DFT results

PBEsol run on Ti2N2O (Cmc21), -0.75% biaxial strain in the (010) plane (remark: doubtful) finished: hole effective mass (harmonic mean over directions) = 1.878 m0
SevenNet-l3i5 (machine-learned potential) run on rhombohedral CdInAlO4 (R3m) finished: lowest zone-centre optic mode frequency (negative when imaginary) = 69.54 1/cm
PBE run on orthorhombic PbSiCSn (Pmm2) finished: formation energy from the elements = 0.4 eV per atom
MACE-MPA-0 (machine-learned potential) run on tetragonal Sr2MnCoO6 (P4/mmm) (remark: without LO-TO splitting) finished: highest Γ-point phonon frequency = 397 1/cm
HSE03 run on trigonal Zn6As3BrCl2 (P31m), on the lattice of Zn6P3BrCl2 finished: calculated E_g = 0.0 eV
optB88-vdW run on cubic CoMo (Pm-3m), on the lattice of WMo (remark: without LO-TO splitting) finished: highest Γ-point phonon frequency = 95 1/cm
rev-vdW-DF2 run on hexagonal B2NSb (P-6m2) finished: atomic volume = 16 Å^3/atom
PBEsol run on monoclinic GaAlO3 (P21), +1.5% uniaxial strain along [100] finished: cell parameter a = 5.699 Å, b-axis lattice constant = 4.999 Å, c = 5.676 Å, mass density = 3.432 g/cc, average nearest-neighbour interatomic distance = 1.748 Å, smallest first-neighbour distance of oxygen = 1.699 Å
PBEsol run on tetragonal SnPbSi14 (P-42m) finished: atomic volume = 22 Å^3/atom
PET-OMAD-S (machine-learned potential) run on orthorhombic Mg3B5C (Amm2) finished: formation energy from the elements = -0.1 eV per atom
PBE run on hexagonal BaPbMn2O6 (P-6m2) finished: CBM effective mass = 0.93 m0
PBE+D3(BJ) run on antiperovskite La3AlC, -1.5% biaxial strain in the (001) plane finished: atomic volume = 27 Å^3/atom